ordered RbBr0.5Cl0.5 [P4/mmm] | revPBE+D3(BJ) | energy of mixing from RbCl and RbBr in the Fm-3m structure: 9.077 meV/atom